Calculated properties

Compound & Symmetry & Case & Theory & Remark & Result \\
\hline
MgO & Fm-3m & Na on Mg's site next to a vacancy of Mg, charge +1, spin 2, about C2v symmetry, nucleus: O with 6 Mg at 2.06 to 2.14 Å, 5.83 Å from the atom with the most spin, mean of 2 alike & HSE06 & - & net p spin on the atom (in its PAW sphere) 0.030 electrons \\
Si-H bond cleavage in SiH(GeH3)F-H (SiGe cluster model) by aqueous OH⁻ & - & 3 extra explicit H2O, [etchant] = 1 M, associative pathway & PBE0-D3(BJ)/SMD//B3LYP-D4 & this method missed its lab check; no saddle was found, so a constrained structure stands in for it & Gibbs energy of the second transition state relative to the separated reactants (Si-H breaks, 25 °C) 18.9 kJ/mol \\
one adsorbed titanium atom at a step with a triangular microfacet (B type) on the (111) surface of platinum & - & - & transition-state theory on r2SCAN+rVV10 with PBEsol's prefactor & this method missed its lab check on barriers; the adatom is metastable, as it's lower once it enters or rearranges the surface; the slab's magnetism may be an artefact; the prefactor is assumed, and may be tenfold off; only a scale, as the barrier is under 3 kT & rate per path of descending the step by exchange (25 °C) 4.5e+11 s⁻¹; rate per path of descending the step by exchange (100 °C) 6.9e+11 s⁻¹; rate per path of descending the step by exchange (250 °C) 1.1e+12 s⁻¹; rate per path of descending the step by exchange (400 °C) 1.5e+12 s⁻¹ \\
amorphous In-Ga-Zn oxide (In:Ga:Zn = 1:1:4) & - & O atom (bonded to 1 In, 1 Ga and 1 Zn; 3.91 Å from the defect) at interstitial H (charge -1; as a hydroxyl; nearest metals Zn at 2.5 Å, In at 2.6 Å, Zn at 2.9 Å, In at 2.9 Å and Zn at 3.4 Å) & LAK on r2SCAN geometries & such values missed their lab check; a learned potential made the glass; metals trap two of the electrons, and in HSE06 such forms are almost never as stable as charge +1; includes a lasting rearrangement of the glass & quadrupole coupling C_Q of ¹⁷O 4.78 MHz \\
α-cristobalite SiO2(101) with 4.9 single silanols per nm² & - & band of the bend of CH bonded to two C and Ru (mixed with the C-C stretch of CH bonded to two C and Ru; the highest in wavenumber of 6 such; 2 modes per cell) at the reacting site before the step O-Ru(C5H5)(CO)2* + H2O → O-Ru(OH)(CO)2* + CpH (earlier: RuCpEt(CO)2 binds at O-H and loses Et as C2H6), 1.6 nm² cell & r2SCAN+rVV10 & such values missed their lab check in r2SCAN+rVV10 & harmonic wavenumber (intensity-weighted mean) 1449 cm-1; harmonic wavenumber with D in place of H 1335 cm-1 \\
gas-phase reaction WF6 + Si(OH)(OSiH3)3 → W(OH)F5 + SiF(OSiH3)3 & - & second reactant: a molecular model of a lone silanol; surface modeled: silica & ωB97X-D3(BJ) & - & W-O distance (new bond in the first product) 1.83 Å; W-O Mayer bond order (new bond in the first product) 1.27; Hirshfeld charge on the W in the first product 0.96 e; Si-F distance (new bond in the second product) 1.58 Å; Si-F Mayer bond order (new bond in the second product) 1.22; Hirshfeld charge on the Si at the reaction site in the second product 0.63 e \\
stibnite (Sb2S3) & - & Mg_{i}, atoms exchanged with reservoirs of the pure elements & r2SCAN+rVV10 with HSE06 band edges & a lower state may be missing; not checked against measurements & formation energy with Fermi level in mid gap -1.78 eV; most stable charge with Fermi level in mid gap 2 e \\
monoclinic HfO2 & - & V_{O}-V_{O} complex, on O bonded to 4 Hf at 2.20 Å on average and O bonded to 3 Hf at 2.08 Å on average, magnetization 1 μB per cell at charge +1 and 0 μB per cell at charge 0 & HISS + one-dimensional multiphonon theory with HSE06 coupling & other routes probably dominate; depends on where the coupling is taken; such values missed their lab check badly, and real capture can be far faster & direct multiphonon capture cross-section at 300 K (electron capture at charge +1) 7.7e-18 cm² \\
gaseous SeCl4 & - & name: selenium tetrachloride & binary-encounter-Bethe (BEB) theory on G0W0 levels//ωB97X-D3(BJ) & not checked against measurements & electron energy at the peak of the ionization cross section 66 eV \\
alpha-Al2O3 & R-3c & interstitial Ag, charge +2, spin 1/2, about Ci symmetry, nucleus: Ag with 6 O at 2.07 to 2.18 Å and 2 Al at 2.30 Å, part of the defect and with the most spin & PBEsol on HSE06 geometries & - & net spin on the atom (in its Voronoi cell) 0.408 electrons \\
V2N & P-31m & O_{i}, most stable configuration, O chemical potential from H2O (reactant) and H2 (product) & PBEsol on rescaled r2SCAN geometries & not checked against measurements & solution energy (without zero-point energy) 0.26 eV; solution energy (with zero-point energy from r2SCAN) 0.05 eV \\
Si-Br hydrolysis of Si(SiH3)3-Br by H2O (halogen-etched Si cluster model, aqueous) & - & no further explicit solvent waters, etchant at 1 M, direct pathway, no adduct & PBE0-D3(BJ)/SMD//B3LYP-D4 & this method missed its lab check; no saddle was found, so a constrained structure stands in for it & Gibbs energy of the transition state relative to the separated reactants (Si-O forms and Si-Br breaks, 25 °C) 114.0 kJ/mol \\
SiO2 on Si0.5Ge0.5(001) pseudomorphic to Si & - & Si dangling bond (backed by two Si and one Ge, a centre of the Pb family) near the interface, 0.9 Å into the Si0.5Ge0.5 from interface 1, total charge 0, reaction: Si-H + H2O → Si-OH + H2 & HSE06 + transition-state theory with a kT/h prefactor & one path at one site in one model; the reactants have a lower arrangement; not checked against measurements & log10 of the zero-point-corrected forward rate per second (at 125 °C) -2.9; log10 of the zero-point-corrected forward rate per second (at 400 °C) 3.8 \\
Os & P63/mmc & sheared along [2-1-10] on (0001), cell otherwise free to relax & r2SCAN & not checked against measurements; in r2SCAN an instability sets in before the peak & engineering shear strain at the peak stress 15.6 % \\
Al-doped, O-deficient tetragonal ZrO2 (P42/nmc) with Al on 12.5% of cation sites and compensating vacancies on 3.12% of O sites & - & lattice-matched to the polar phase's (111) plane under +2% biaxial strain, own minimum-energy orientation, cation disorder from a single Zr28Al4O62 SQS & HSE06 on r2SCAN+rVV10 geometries & the same calculation in r2SCAN+rVV10 missed its lab check; the polar phase is strongly distorted; the tetragonal cell is distorted, and is tetragonal only on average & energy relative to the polar Pca21 film -15.4 meV per formula unit \\
the reaction Rh(acac)(cod)* → Rh(CH3C(O)CHC(CH2)O)(cod)* + H* on Rh(111) precovered with 15.9 Zn per nm² & - & 1.57 nm² cell, acac: acetylacetonate, cod: 1,5-cyclooctadiene & harmonic transition-state theory on RPBE//rev-vdW-DF2 & may be too fast, as any rise to the separated fragments isn't counted; the reactant is unbound in this method, so this means little & log10 of the forward rate constant in s⁻¹ (200 °C) -11.9; log10 of the forward rate constant in s⁻¹ (300 °C) -7.8; log10 of the forward rate constant in s⁻¹ (400 °C) -4.8 \\
reaction Ru(acac)2(CO)* → Ru(acac)2* + CO* on Al/Ru-terminated RuAl(110) & - & acac: acetylacetonate & RPBE//rev-vdW-DF2 & the barrier may be too low, as DFT didn't follow the whole path & activation barrier from the adsorbed reactant 0.63 eV \\
gas-phase abstraction Ir(CH3NC(CH3)NCH3)(CO)2 + Cl → Ir(CH3NC(CH2)NCH3)(CO)2 + HCl & - & Me-amd: N,N'-dimethylacetamidinate & r2SCAN-D4//ωB97X-D3(BJ) & the same calculation in ωB97M-V missed its lab check on activation energies; the saddle lies below the separated products & activation enthalpy at 298 K (from separated reactants, doublet path) -67.5 kJ/mol \\
amorphous indium-gallium oxide (1:5 In:Ga) & - & O atom (bonded to 3 Ga; 3.18 Å from the defect) at interstitial H (charge -1; as H on metal; nearest metals Ga at 1.5 Å, Ga at 2.7 Å, Ga at 2.8 Å, Ga at 2.9 Å and Ga at 3.1 Å) & LAK on r2SCAN geometries & such values missed their lab check; a learned potential made the glass; usually not the lowest form at this charge & quadrupole coupling C_Q of ¹⁷O 5.31 MHz \\
reaction Al(C2H5)* → Al* + C2H5* on Al-terminated Al3Ti(110) precovered with 10.7 C per nm² & - & slab cell with a surface area of 1.4 nm² & harmonic transition-state theory on optB88-vdW//rev-vdW-DF2 & the same calculation in rev-vdW-DF2 missed its lab check on clean surfaces' barriers; the surface itself rearranges; the layer rearranges into a lower form than its reference; the layer has a lower arrangement that the search missed; may include a further rebuilding of the surface & log10 of the backward rate constant in s⁻¹ (300 °C, per site at unit coverages) 6.0 \\
CH2/Ir(111) with 1.9 EtCp nm⁻² preadsorbed & - & slab cell with a surface area of 1.61 nm² & optB88-vdW//rev-vdW-DF2 & the same calculation in rev-vdW-DF2 missed its lab check on clean surfaces; an adsorbed state may be short-lived & formation energy (against CH4(g) and H2(g)) 0.75 eV \\
reaction Ti(N(CH3)2)2(HCl)N* → Ti(N(CH3)2)2N* + HCl* on N/Ti-terminated TiN(100) & - & - & rev-vdW-DF2 & this method missed its lab check; only an estimate, as no saddle converged; a reactant or product has no intact minimum & activation barrier from the adsorbed reactant 0.54 eV \\
ZrSiO4 & I41/amd & F on O's site next to N on O's site, charge -1, spin 1/2, about Cs symmetry, nucleus: O with 1 Si at 1.61 Å and 2 Zr at 2.15 to 2.18 Å, 2.15 Å from the atom with the most spin & PBEsol on HSE06 geometries & this charge is never the stable one & isotropic ¹⁷O hyperfine coupling a 6.20 MHz; axial ¹⁷O hyperfine coupling b (A∥ = a + 2b) -1.03 MHz; net spin on the atom (in its Voronoi cell) 0.030 electrons \\
amorphous Ga-Zn oxide (Ga:Zn = 1:1) & - & Ga atom (with a share of the trapped electrons; neighbours O at 1.91, 1.92 and 2.05 Å; nearest metal Zn at 2.42 Å; 4.29 Å from the defect) at interstitial H (charge -1; as a hydroxyl; nearest metals Zn at 2.4 Å, Zn at 2.5 Å, Ga at 2.6 Å, Ga at 2.7 Å and Zn at 2.7 Å) & r2SCAN & not checked against measurements; a learned potential made the glass; metals trap two of the electrons; includes a lasting rearrangement of the glass; without the cell's charged background, about 0.2 eV higher per unit of positive charge; with the core hole its sign may differ & initial-state Ga 1s binding-energy shift (relative to its element's mean in the defect-free film) -0.07 eV; initial-state Ga 1s binding-energy shift (relative to the same atom without the defect) -0.23 eV \\